{"compound": "zincite (zinc oxide)", "system": "S in an interstitial position (S_i), lowest-energy structure on the migration pathway", "method": "r2SCAN", "remark": "a rival form or path lies close; not checked against measurements", "relaxation volume in charge state +2 with the Fermi level at the valence band maximum [Å^3]": 28.4, "V_rel (q = +2, E_F = CBM) [Å^3]": 31.7}